DFT results

Crystal; Symmetry; Method; Result
KNaPb2As2; P3m1; r²SCAN+rVV10; "average Bader charge of K 0.74 e; average Bader charge of Na 0.83 e; average Bader charge of Pb 0.20 e; average Bader charge of As -0.99 e"
C15H12N4; P-1; r²SCAN+rVV10 shifted to the HSE06 gap; "refractive index in the long-wavelength limit 1.79; high-frequency dielectric constant 3.20; index of refraction at 589 nm 1.84; long-wavelength Δn 0.499; birefringence at a wavelength of 589 nm 0.562; Abbe number Vd 22"